{"formula": "bare Ru(0001)", "case": "Si atom (bonded to 3 Ru of the surface) of the adsorbed product of the step SiH2* → SiH* + H* (earlier: SiH4 dissociates at its bond to H, then the fragment gives H to the face), coverage 0.99 per nm²", "xc": "r2SCAN ΔSCF on r2SCAN+rVV10 geometries", "remark": "not checked against measurements; one H had left the Si atom beforehand, which the equation doesn't show; the product may have lower forms", "XPS chemical shift of Si 2p3/2 vs. Si bonded to 4 H in SiH₄(g) (adsorbate-free surface work function added) [eV]": -3.64, "silicon 2p3/2 chemical shift (initial-state part, relative to silicon bonded to 4 H in SiH₄ vapour, after adding the work function of the surface without adsorbates) [eV]": 0.81, "relaxation contribution to the Si 2p3/2 chemical shift relative to Si bonded to 4 H in the free SiH₄ molecule, after addition of the adsorbate-free substrate's work function [eV]": -4.45}
{"formula": "two-atom system of uncharged Os and Pb in free space", "case": "lowest electronic state found, spin-unrestricted", "xc": "scalar-relativistic MP2", "remark": "unlike r2SCAN's", "2M_S at R = 0.45 Å": 0.00, "2M_S at R = 1.6 Å": 0.00, "2M_S at R = 2 Å": 0.00, "2M_S at R = 2.2 Å": 0.00}
{"formula": "the fifth transition state in the aqueous oxidation of the Si-Si bond of SiF3-SiH3 (a cluster model of silicon) by HO2⁻", "case": "3 further explicit waters, etchant at 1 mol/L, multistep oxidation; at this point: Si-O forms, Si-Si breaks, O-O breaks and H transfer", "xc": "ωB97M-V/SMD//B3LYP-D4", "WBI(Si–Si_leaving)": 0.63, "IAO charge on the central Si atom [e]": 1.77, "q_IAO(leaving Si) [e]": 0.30}
{"formula": "wurtzite Al₀.₆₇Sc₀.₃₃N alloyed with La at 8.33% of the cation sites", "case": "(0001) film at -1% biaxial strain, one quasi-random Al28Sc16La4N48 cell", "xc": "PBEsol", "remark": "the same calculation in r2SCAN+rVV10 missed its lab check", "thickness-extensional coupling factor squared, k_t² [%]": 15.5}
{"formula": "(101) surface of α-cristobalite SiO₂ with a single-silanol density of 4.9 nm⁻²", "case": "Si atom (in C2H6ClSi; bonded to 2 C and Cl, and to O of the surface) of the adsorbed product of the step O-H* + SiMe3Cl → O-SiMe2Cl* + CH4, coverage 0.61 per nm²", "xc": "PBEsol ΔSCF on r2SCAN+rVV10 geometries", "remark": "its lab check passed, but had no case like this; the product may have lower forms", "Si 2p3/2 XPS binding energy referred to the vacuum level of the surface before adsorption and calibrated to a single measured peak [eV]": 107.71, "XPS chemical shift of Si 2p3/2 from the substrate component [eV]": -0.69}
{"formula": "cubic W", "sg": "Pm3̄n", "case": "vacancy-trapped oxygen, the lowest of the inequivalent W sites, vacancies in equilibrium, under 1 bar each of H2O and H2, if no compound forms", "xc": "RPBE on rescaled r2SCAN geometries", "remark": "not checked against measurements", "log10 of the oxygen solubility (atoms per host atom) at 100 °C": -57.3, "log10 of the oxygen solubility (atoms per host atom) at 400 °C": -32.4, "log10 of the oxygen solubility (atoms per host atom) at 800 °C": -20.7}
{"formula": "gas-phase ion-pair formation e⁻ + IrCp(CO)(py) → Ir(CO)(py)⁺ + Cp⁻ + e⁻", "case": "py: pyridine", "xc": "B2GP-PLYP-D3(BJ)//ωB97X-D3(BJ)", "remark": "not checked against measurements", "thermochemical threshold at 0 K [eV]": 8.73}
{"formula": "hydroxylated m-HfO₂(1̄11) with 2.3 terminal and 2.3 bridging OH groups per nm²", "case": "band of the O-H stretch of OH bonded to Hf (one mode per cell) at the reacting site before the step O-H* + ZnEt2 → O-ZnEt* + C2H6, 1.3 nm² cell", "xc": "PBEsol", "remark": "such values missed their lab check in r2SCAN+rVV10", "harmonic normal-mode frequency [cm-1]": 3704}
{"formula": "interstitial Cu atom in fluorinated silicate glass (SiOF) containing 7% F", "case": "charge 0, mean over cells", "xc": "DD-PBE0 on r2SCAN geometries", "remark": "not checked against measurements; the glass is a bond-switching model", "diffusion barrier for 10 Å of travel starting at the global-minimum site [eV]": 0.39}
{"formula": "hexagonal tantalum nitride TaN", "sg": "P6̄m2", "case": "Ag diffusion via vacancies, on N's site, paired with a vacancy of N", "xc": "PBEsol on r2SCAN geometries", "remark": "the same calculation in r2SCAN missed its lab check; may not be converged with the cell's size; an upper bound", "extrinsic diffusion activation energy (fixed vacancy concentration) [eV]": 2.51}
{"formula": "amorphous InGaZnO4 of low density (4.75 g/cm³)", "case": "O atom (bonded to 1 In and 2 Zn; 3.83 Å from the defect) at an O vacancy holding one H (charge +1; as H on metal; the missing O was bonded to 1 In, 1 Ga and 2 Zn; nearest metals Zn at 1.7 Å, Zn at 1.9 Å, Ga at 2.2 Å, In at 2.5 Å and Zn at 3.1 Å)", "xc": "r2SCAN", "remark": "not checked against measurements; a learned potential made the glass; without the cell's charged background, about 0.2 eV higher per unit of positive charge; with the core hole its sign may differ", "O 1s BE shift (initial state only) vs. mean O BE of the defect-free film [eV]": -0.71, "defect-induced initial-state shift in the O 1s binding energy of the same atom [eV]": 0.04}
{"formula": "O_i defect in amorphous In-Ga-Zn oxide, cation ratio In:Ga:Zn = 1:2:1", "case": "at a site where it rests at charge 0 as a peroxide ion, with O bonded to Ga at 1.91 Å, Ga at 2.11 Å, and O bonded to Ga at 1.95 Å, Zn at 2.03 Å", "xc": "r2SCAN", "remark": "a learned potential made the glass; not checked against measurements, and a related check on crystals missed; a single hole may be bound too weakly; one site in one model; includes a lasting rearrangement of the glass", "effective U parameter (correlation energy) [eV]": -0.61}
{"formula": "the gas-phase protolysis In(CH3)3 + HCl → In(CH3)2Cl + CH4", "xc": "CCSD(T)//ωB97X-D3(BJ)", "enthalpy change of the reaction at 298 K [kJ mol⁻¹]": -160.5}
{"formula": "zinc-blende AlAs", "sg": "F-43m", "case": "Zr on Al's site, charge +1, no free-carrier scattering, 1e20 defects/cm³", "xc": "PBEsol (partly with r2SCAN force constants) + T-matrix and Boltzmann transport", "remark": "the same calculation in r2SCAN missed its lab check on dopants that give free carriers", "phonon thermal conductivity at 300 K with the defect's mass mismatch but unchanged force constants [W/mK]": 42.2}
{"formula": "interstitial C defect in the near-interface region of a SiO₂/4H-SiC(112̄0) stack", "case": "0.8 Å into the amorphous SiO2 from interface 1, bonded to 1 C + 1 O at charge +2, bonded to 1 C + 1 O + 1 Si at charge 0", "xc": "TASK", "remark": "one site in one model; the same calculation in HSE06 missed its lab check", "effective electron correlation energy, U_eff, of the defect in charge state +1 [eV]": -1.44}
{"formula": "the CsCl-type NiAl(110) / about 5 Å of melt-quenched TaN / CsCl-type NiAl(110) junction", "case": "mean of 3 small samples, listed from the bottom up, close-packed rows parallel", "xc": "r2SCAN", "remark": "this method missed its lab check; a learned potential made the glass; the film has reacted with the leads", "rigid work of separation at the weakest rigid cut [J/m2]": 2.94, "work of separation with relaxation, at the weakest rigid cut [J/m2]": 2.13}
{"formula": "wurtzite AlN", "sg": "P63mc", "case": "Sn on Al's site, charge +1, atom: Al with 4 N at 1.87 to 1.91 Å, 3.1 Å from the defect", "xc": "PBEsol ΔSCF on r2SCAN geometries", "remark": "such values missed their lab check, which had only other elements", "Al 2p core-level shift relative to the perfect crystal [eV]": 0.50}
{"formula": "tetragonal calcium silver germanide CaAg₂Ge₂", "sg": "I4/mmm", "xc": "r2SCAN + SOC", "remark": "not checked against measurements", "(ρ₀λ)_a, constant mean free path [×10⁻¹⁶ Ω m²]": 18.6, "ρ₀λ product along c (constant mean free path approximation) [×10⁻¹⁶ Ω m²]": 11.8, "(ρ₀λ)_avg, average over transport directions, constant mean free path [×10⁻¹⁶ Ω m²]": 15.6}
{"formula": "reaction Cu(dmap)2* + O* → Cu(CH3N(CH3)CH2C(CH3)O)(dmap)* + OH* on Cu(111)", "case": "dmap: 1-dimethylamino-2-propoxide", "xc": "optB88-vdW//rev-vdW-DF2", "remark": "the same calculation in rev-vdW-DF2 missed its lab check", "E_act vs. separately adsorbed reactants [eV]": 0.86}
{"formula": "perovskite SrTiO3", "case": "(110) film clamped to the lattice of SrRuO3, space group Cc, pseudocubic axes a ≤ b, single domain at 0 K and fixed strain", "xc": "LDA", "remark": "the same calculation in r2SCAN+rVV10 missed its lab check; a very soft mode makes the permittivity uncertain normal to the film; functionals disagree over twofold along one direction; functionals disagree on how polar it is; the cell is polar, so this may be a frozen ferroelectric's response; omits the quantum motion that keeps real SrTiO3 non-polar", "smallest principal value of the zero-frequency dielectric tensor": 420, "second-largest principal static dielectric constant": 850, "ε_static (largest eigenvalue)": 1680}
{"formula": "ligand substitution reaction [Ru(H₂O)₆]³⁺ + CH₅N → [Ru(CH₅N)(H₂O)₅]³⁺ + H₂O in water", "case": "ligand, in any protonation state: methylamine", "xc": "r2SCAN-D4/SMD//B3LYP-D4 with no outer waters", "remark": "the same calculation in ωB97M-V/SMD missed its lab check; the method's mean absolute error on like measurements is 8.8 log units", "base-10 logarithm of the binding constant K at 25 °C": 12.2}
{"formula": "gas-phase reaction SbCl2I → SbCl2 + I", "xc": "a collision-limit estimate on ωB97M(2)//PBE0-D3(BJ)", "remark": "not checked against measurements", "log10(k∞,max/s⁻¹) at 200 °C": -6.9, "log10(k∞,max/s⁻¹) at 300 °C": -2.9, "log10(k∞,max/s⁻¹) at 400 °C": 0.0}
{"formula": "a-InGaZnO (In:Ga:Zn = 2:3:1)", "case": "In atom (bonded to 5 O at 2.09 to 2.23 Å), defect-free, quenched sample 1", "xc": "LAK on r2SCAN geometries", "remark": "such values missed their lab check, which had only other elements; a learned potential made the glass", "¹¹⁵In nuclear quadrupole coupling constant (C_Q) [MHz]": -185}
{"formula": "gaseous CNMe", "case": "name: methyl isocyanide", "xc": "PBE0-D3(BJ)//ωB97X-D3(BJ)", "remark": "not checked against measurements; the ion is at best metastable", "VDE (fragmented anion, loosely held together) [eV]": 4.08}